First-principles data

* RbLiSe (space group P4/nmm): PBEsol mean atomic volume 25.7 Å³/atom